DFT results

hydroxyl-covered monoclinic ZrO2(-111) with a bridging OH density of 4.5 × 10¹⁴ cm⁻², surface O atom (bonded to 3 Zr, and to Si of the adsorbate; 0.7 Å below the adsorbate-free surface's top heavy atom) beside reacted Si(nPr)Cl3 (split into C3H7Cl2Si (on O and Zr) and Cl (on Zr)), 0.75 nm⁻² coverage
functional: r²SCAN+rVV10
remark: other products may be lower
shortest O–Zr bond: 2.34 angstrom
maximum bond distance r_max(O–Zr): 2.43 angstrom
O–Si(ads) bond length: 1.74 angstrom